r2SCAN+rVV10 gives Pb4SnSeTe4 (R-3m) an average volume per atom of 32.6 A^3/atom.
r2SCAN+SOC predicts that the Nb_Ir defect (site 1 of 2) in orthorhombic IrTa (Pmma) (sublattice concentration 1/12) has a density of states within about 0.4 eV of the Fermi energy of 0.743 states/eV per atom.